DFT results

At the PBEsol on HSE06 geometries level, the vacancy–boron complex (V_{N}–B_{N}) in h-boron nitride (space group P63/mmc, No. 194) (at the measured lattice, charge 0, spin 1/2, about Cs symmetry, nucleus: B with 1 N at 1.49 Å and 1 B at 1.63 Å, 1.63 Å from the atom with the most spin) (remark: the sign means little, as η is near 1) shows a nuclear quadrupole coupling constant of ¹¹B of 3.30 MHz.